First-principles data

We ran PW6B95-D3(BJ)//ωB97X-D3(BJ) on the gas-phase oxygen transfer Ir(Me-amd)(CO) + N2O → IrO(Me-amd)(CO) + N2 (Me-amd: N,N'-dimethylacetamidinate) (remark: the same calculation in ωB97M-V missed its lab check on transition metals' reaction enthalpies; strong spin-orbit coupling is left out) and found that its enthalpy of reaction at 298 K is -208.8 kJ mol⁻¹. When 2H-MoS2 (P63/mmc) with a substitutional P_S density of 5.8×10²⁰ cm⁻³ (1.56% of the S sublattice) (bulk layered material, ordered neutral dopants, lattice constants fixed at pristine r2SCAN+rVV10 values, SOC neglected) is calculated with TASK on r²SCAN+rVV10 geometries (remark: not checked against measurements), the energy of the conduction valley at K relative to the valley between Γ and K (undoped host) is -0.072 eV and the change on doping in the energy of the conduction valley at K relative to the valley between Γ and K is 0.005 eV. We ran rev-vdW-DF2 on SiH4 adsorbed on Si-terminated tetragonal MoSi2(112) precovered with 1.8 C6H6 per nm² (1.65 nm² cell) (remark: this method missed its lab check on clean surfaces) and found that its ΔE_ads (negative for stable adsorption) is -0.31 eV. When gaseous SiH(N(CH3)2)2(NHNH2) is calculated with ωB97X-D3(BJ), the dipole moment μ is 1.36 D. We ran HSE06 on a vanadium substitutional on hafnium in 1T-hafnium(IV) sulfide (using elemental reference phases for the atomic chemical potentials) (remark: a hybrid suits this metal reservoir poorly; not checked against measurements) and found that its defect formation energy E^f for a mid-gap Fermi level is 1.98 eV, its lowest-formation-energy charge state at midgap is -1 e, its defect formation energy of the 0 charge state for EF at the valence band edge is 2.52 eV, its defect formation energy of the -1 charge state for EF at the valence band edge is 2.91 eV and its defect formation energy of the -2 charge state for EF at the valence band edge is 4.68 eV. When InGaZnO4:Mn (R3m, 11.1% substitution on the In site, [Mn] = 1.4×10²¹ cm⁻³) (crystalline, Ga and Zn in distinct layers, ordered neutral dopants, lattice constants fixed at pristine r2SCAN values, SOC neglected) is calculated with TASK on r²SCAN geometries (remark: not checked against measurements), the calculated band center of the lowest spin-majority impurity band in the band gap, measured from the valence band maximum is 0.89 eV, the calculated onset of the lowest majority-spin impurity band in the gap relative to E_VBM is 0.84 eV, the calculated E_top − E_VBM of the lowest majority-spin in-gap impurity band is 0.93 eV, the electron occupancy of the lowest spin-up (majority) impurity band in the gap is 100 %, the localization on Mn of the lowest majority-spin impurity band in the gap is 50 % and the Mn-neighbor weight of the lowest impurity band in the majority-spin gap is 39 %. When strontium-doped Hf0.5Zr0.5O2 in the polar Pca2_1 phase, Sr on 3.12% of cation sites with compensating V_O on 1.56% of O sites ((001) film, +1% biaxial strain, Zr16Hf15SrO63 SQS cell, homogeneous polarization switching via Pbcm with O crossing the cation planes) is calculated with r²SCAN+rVV10 (remark: this method missed its lab check; real films switch at far lower fields), the intrinsic coercive field from the maximum slope of the switching path, forward is 16.4 MV/cm and the intrinsic coercive field from the maximum slope of the switching path, backward is 16.4 MV/cm. We ran LAK on r²SCAN geometries on an O atom (bonded to 2 In and 1 Ga; 2.67 Å from the defect) at an O vacancy holding two H (charge 0; as two H on metals; the missing O was bonded to 1 In and 2 Ga; nearest metals In at 1.9 Å, Ga at 2.0 Å, Ga at 2.5 Å, Ga at 3.2 Å and Ga at 3.6 Å) in non-crystalline In–Ga–Zn oxide with [In]:[Ga]:[Zn] = 2:3:1 (remark: such values missed their lab check; a learned potential made the glass; includes a lasting rearrangement of the glass) and found that its C_Q(¹⁷O) is 4.12 MHz.